Compound & Symmetry & Theory & Remark & Result \\
\hline
AgAlO$_2$ & I$\bar{4}$2d, tetragonal & MACE-MPA-0 (machine-learned potential) & - & formation energy from the elements -2.02 eV per atom \\
Pd$_7$Au$_2$ & P$\bar{3}$1m, trigonal & GGA-PBEsol & - & mean atomic volume 15.1 Å3/atom \\
GeSb4Se7 & P-3m1 & r²SCAN+rVV10 & doubtful: the gap is so narrow that the bands may be inverted & electron band mass 0.14 m0 \\
W$_3$S$_2$Se$_4$ & P3m1, trigonal & rev-vdW-DF2 & - & mean atomic volume 20.3 Å3/atom \\